PBEsol on HSE06 geometries gives Hg on Ge's site in rutile GeO2 (P42/mnm) (charge +1, spin 1/2, about D2h symmetry, nucleus: Ge with 6 O at 1.86 to 1.94 Å, 3.49 Å from the atom with the most spin, mean of 4 alike) a ⁷³Ge quadrupolar coupling constant of 16.5 MHz and a Voronoi spin population of the atom of 0.000 electrons.